DFT results

- SiGe (F-43m) at 6.25% V occupancy of the Si site (1.5×10²¹ V atoms per cm³), ordered alloy host at its undoped r2SCAN lattice constants, with a periodic neutral impurity array: r²SCAN (remark: not checked against measurements) SOC-induced change in E_VBM − EF (undoped host, rigid-band approximation, same hole concentration) 0.056 eV
- ZnTe (F-43m) with I replacing 1.56% of the Te atoms (2.8×10²⁰ cm⁻³), periodic impurities in the neutral charge state, lattice vectors from r2SCAN+rVV10 before doping: r²SCAN (remark: not checked against measurements) spin-orbit-induced change in the band-filling energy EF − Ec of the undoped host at equivalent rigid-band electron doping -0.003 eV